Calculated properties

Sr2ZnSiS5 in No. 4 by r2SCAN -> density 3.12 g/cm^3, cohesion energy 4.28 eV atom⁻¹
HT-clinoenstatite magnesium metasilicate, spin polarization neglected by r2SCAN+U+rVV10 -> elastic shear modulus 68.9 GPa, modulus of elasticity in tension 175 GPa [experimental value: MgSiO3 (bridgmanite, Pnma): shear modulus = 184.2 GPa; MgSiO3 (phase not stated): Young's modulus = 90 GPa (ceramic)]
In7P5S3 in No. 160, (01-12) slab by r2SCAN+rVV10 -> surface energy per unit area 0.8 J/m^2
Pd2VSe6 in No. 164 by r2SCAN -> volume 23 Å^3/atom
Co2Be2Al in No. 123 by r2SCAN -> total magnetic moment per atom 0.0 μB/atom
ScMg3TiSb4 in R3m by r2SCAN+rVV10 -> ΔHf -0.5 eV atom⁻¹
ZnCo3Fe7GeO16 in No. 8 by r2SCAN+U -> site magnetic moment (max.) 3.98 μB, magnetization 1.20 T, energy by which FM order is favored over the best competing order -60 meV per magnetic atom
B3N3I2 in No. 7 by HSE06 -> computed direct gap Eg^dir 1.59 eV
ErMg2ScO5 in No. 55, spin polarization neglected by r2SCAN+U -> ΔHf -3.5 eV atom⁻¹
Cu3In3Ga2P2S6 in No. 121, light: 638, lifetime: 1, gap: HSE06, bands: semilocal by a photovoltaic cell's simulation (drift-diffusion, with HSE06's gap and AMSET on r2SCAN's bands) -> ηPV (638 nm laser illumination) 48.0 %, open-circuit voltage (VOC) at a laser wavelength of 638 nm 1.18 V, short-circuit responsivity under a 638 nm laser 485 mA/W, FF under 638 nm laser irradiation 84 %
CoPd7Si4 in No. 189 by r2SCAN -> incompressibility 182 GPa
RbBC8 in No. 40, (100) slab by r2SCAN+rVV10 -> surface energy per unit area 0.4 J/m^2
Ac4NiMn3O12 in No. 148 by r2SCAN+U -> site magnetic moment (max.) 3.79 μB, magnetization 0.61 T, energy by which FM order is favored over the best competing order 26 meV per magnetic atom
WMo2N6 in No. 155 by r2SCAN -> incompressibility 358 GPa
Re3Fe2B in No. 194 by r2SCAN -> density 14.98 g/cm^3, cohesion energy 6.25 eV atom⁻¹, D(EF) 0.594 per eV per atom
GaRuNbO6 in No. 30 by r2SCAN -> ΔHf -2.0 eV atom⁻¹